amorphous InGaZnO4, one H2 molecule, at one cell's bottleneck, in a ring of 3 Ga, 1 In and 4 O atoms, centred 1.88 Å from the nearest atom of the undisturbed glass, closest contact H to O 1.95 Å, at the transition state by r2SCAN+rVV10 (remark: a learned potential made the glass; for the intact gas, which may also react with the glass) → largest harmonic wavenumber of the guest species with the host immobilized 4190 1/cm, 2nd highest guest harmonic frequency in the frozen-host approximation 980 1/cm, 3rd highest harmonic vibrational wavenumber of the guest in the rigid glass 960 1/cm, 4th highest guest harmonic frequency in the frozen-host approximation 610 1/cm, 5th highest guest harmonic frequency in the frozen-host approximation 540 1/cm